DFT results

r²SCAN predicts that O at the Σ3 (112)[1-10] symmetric tilt grain boundary in fcc Rh (most stable interstitial site, one solute atom per 0.71 nm²) (remark: this method missed its lab check) has an E_seg vs. interstitial solute in bulk Rh (E_seg < 0: segregation favored) of -1.00 eV.
r²SCAN predicts that N at the coincidence interface of Rh(111) with bcc Ta(110) (one solute atom per 0.75 nm², matched at 6:5 surface cells, rotated by 19.5°, Ta strained by -0.4% and -2.4%) (remark: not checked against measurements; an idealized interface, with no sites tried inside the Ta) has an energy change on moving the solute from an interstitial site in bulk Rh to the most stable segregation site of -3.54 eV.
r²SCAN gives hydrogen at the coincidence-lattice interface of rhodium (111) with the nitrogen-terminated (0001) face of WC-type TaN (minimum-energy interstitial site, 1 solute atom/1.00 nm², supercell matching 16:13 surface cells, rotation θ = 13.9°, ε(TaN) = 1.5%, 1.5%) (remark: not checked against measurements; an idealized interface, with no sites tried inside the TaN) an E_seg vs. interstitial solute in bulk Rh (E_seg < 0: segregation favored) of -0.06 eV.
r²SCAN gives H at the coincidence interface of Rh(111) with TiN(001) (most stable interstitial site, one solute atom per 1.00 nm², matched at 16:11 surface cells, rotated by 4.3°, TiN strained by 2.4% and -0.8%) (remark: not checked against measurements; an idealized interface, with no sites tried inside the TiN) an E_seg vs. interstitial solute in bulk Rh (E_seg < 0: segregation favored) of -0.24 eV.
r²SCAN predicts that N at the coincidence interface of Rh(111) with β-Si3N4(0001) (most stable interstitial site, one solute atom per 1.56 nm², matched at 25:3 surface cells, rotated by 30°, Si3N4 strained by 2% and 2%) (remark: not checked against measurements; an idealized interface, with no sites tried inside the Si3N4) has an E_seg vs. interstitial solute in bulk Rh (E_seg < 0: segregation favored) of -1.44 eV.
r²SCAN predicts that H at the coincidence-site interface formed by joining Rh(111) to Ti(0001) (energetically preferred interstitial position, 1.00 nm² per solute atom, surface-cell ratio 16:13, rotation angle 13.9°, 1.6% and 1.6% strain applied to Ti) (remark: not checked against measurements; an idealized interface, with no sites tried inside the Ti) has an E_seg vs. interstitial solute in bulk Rh (E_seg < 0: segregation favored) of -1.03 eV.
r²SCAN gives O at the Rh(111)/3C-SiC(111) coincidence interface with Si-terminated SiC (minimum-energy interstitial site, 1 solute atom/0.75 nm², supercell matching 4:3 surface cells, rotation θ = 30°, ε(SiC) = 0.7%, 0.7%) (remark: not checked against measurements; an idealized interface, with no sites tried inside the SiC) an E_seg vs. interstitial solute in bulk Rh (E_seg < 0: segregation favored) of -1.87 eV.
r2SCAN+rVV10 predicts that C dopant at the coincidence-site-lattice interface between Rh(111) and two stacked graphene sheets (substituting for Rh 2.4 Å from the interface plane, one solute atom per 0.81 nm², matched at 13:16 surface cells, rotated by 13.9°, graphene strained by -1.6% and -1.6%) (remark: not checked against measurements; an idealized interface, with no sites tried inside the graphene; the solute relaxes over 1 Å off that site) has an E_seg vs. interstitial solute in bulk Rh (E_seg < 0: segregation favored) of 0.56 eV.
r²SCAN gives B at the Rh(111)/α-quartz SiO2(0001) coincidence interface with O-terminated SiO2 (solute on the most compressed Rh site, one per 0.81 nm², 13:4 cell match, 13.9° rotation, SiO2 strain -1.5% and -1.5%) (remark: not checked against measurements; an idealized interface, with no sites tried inside the SiO2; the solute relaxes over 1 Å off that site) an E_seg vs. interstitial solute in bulk Rh (E_seg < 0: segregation favored) of -1.35 eV.
r²SCAN gives H segregated to the coincidence interface between Rh(111) and N-terminated wurtzite AlN(000-1) (1 solute per 0.75 nm², 4:3 surface unit cell match, twist angle 30°, AlN strain -0.1% and -0.1%) (remark: not checked against measurements; an idealized interface, with no sites tried inside the AlN) an energy change on moving the solute from an interstitial site in bulk Rh to the most stable segregation site of -0.09 eV.
r²SCAN predicts that nitrogen at the coherent interface between Rh(111) and Ru(0001) (energetically preferred interstitial position, 0.75 nm² per solute atom, surface-cell ratio 1:1, rotation angle 0°, -0.6% and -0.6% strain applied to Ru) (remark: not checked against measurements; an idealized interface, with no sites tried inside the Ru) has an E_seg vs. interstitial solute in bulk Rh (E_seg < 0: segregation favored) of -0.14 eV.